crystal, system, functional, remark, result
conversion of surface-bound Me-amd and HCOOH into surface-bound HMe-amd and HCOO on iridium (111), "HMe-amd: N,N'-dimethylacetamidine, Me-amd: N,N'-dimethylacetamidinate", optB88-vdW//rev-vdW-DF2, the same calculation in rev-vdW-DF2 missed its lab check, activation barrier from reactants adsorbed at infinite separation 0.36 eV
bare W(110), "reaction MoO2Cl2 → MoOCl2* + O* at a full inhibitor layer of butanal (bound by butanal → C4H7O* + ½ H2; 4.0 per nm²), 1.48 nm² cell, gas at 10 Pa", transition-state theory on r2SCAN+rVV10, "not checked against measurements; the inhibitors move aside, over an unknown barrier; the product can fall back, so it assumes a further step that takes 1 s; with estimated vibrations", "log10 of the net turnover frequency in s⁻¹ at 250 °C, neglecting competing reactions 4.2; log10 of the net turnover frequency in s⁻¹ at 400 °C, neglecting competing reactions 1.6; log10 of the net turnover frequency in s⁻¹ at 550 °C, neglecting competing reactions -1.2"
amorphous oxide with a metal composition of In:Ga:Zn = 1:1:4, "O atom (bonded to 1 In and 3 Zn; 2.61 Å from the defect) at interstitial H (charge -1; as a hydroxyl; nearest metals Zn at 2.2 Å, Zn at 2.4 Å, Zn at 2.4 Å, Ga at 2.6 Å and In at 2.9 Å)", LAK on r2SCAN geometries, "such values missed their lab check; a learned potential made the glass; it may ionize in a larger cell; metals trap two of the electrons, and in HSE06 such forms are almost never as stable as charge +1", oxygen-17 quadrupolar coupling C_Q -1.54 MHz
the reaction CH3NC(CH3)(O)NCH3* → Me-amd* + O* on Ni(111), "Me-amd: N,N'-dimethylacetamidinate", rev-vdW-DF2, this method missed its lab check, activation energy from the adsorbed reactant 0.37 eV